gas-phase dissociative ionization e⁻ + InMe3(NHMe2) → InMe3 + HNMe2⁺ + 2 e⁻ / CCSD(T)//ωB97X-D3(BJ) (remark: not checked against measurements) / thermochemical onset at 0 K 9.16 eV
4H-SiC, O_i–Si_C complex, C(k) site, total magnetization 1 μ_B (q = +1) and 0 μ_B (q = 0) / HISS + one-dimensional multiphonon theory with HSE06 coupling (remark: one charge is never the lowest (negative U); from an extrapolated curve; depends on where the coupling is taken; such values missed their lab check badly, and real capture can be far faster) / direct multiphonon-emission cross section for valence-band hole capture at 300 K, q = 0 1.2e-15 cm²